The (11-20) surface plane of silver bismuth disulfide (AgBiS2) (space group #166) (4.1 Å film) was studied in DFT (PBEsol), where its average nearest-neighbor distance equals 2.387 Å, its slab thickness between the outermost nuclei equals 1.749 Å and its shortest interatomic distance equals 2.335 Å. Within PBE+D3(BJ), a nanosheet of yttrium oxyiodide (YOI) (space group #129) (1 layer) is found to have an average nearest-neighbor distance of 2.615 Å, a vertical distance between the top and bottom atoms of 6.010 Å and a unit-cell parameter a of 3.913 Å. A sheet of graphite (C) (space group P63/mmc) (2 layers) was studied in rev-vdW-DF2, where its average nearest-neighbor distance equals 1.425 Å, its vertical distance between the top and bottom atoms equals 3.350 Å and its average spacing between neighboring layers equals 3.349 Å. Within DFT (PBEsol), the PtNiGeSi(100) surface (space group #31) (7.0 Å film) is found to have an average nearest-neighbor distance of 2.330 Å, a slab thickness between the outermost nuclei of 5.614 Å and a shortest interatomic distance of 2.223 Å.